Calculated properties

crystal, space group, case, functional, result
Sr₄Zn, Pm-3m, -, r2SCAN meta-GGA, E_f 0.0 eV per atom
Sb₂Ge₂O₇, C2/m, 12 GPa, AM05, average electronic part of the relative permittivity 5.475; directionally averaged long-wavelength refractive index 2.340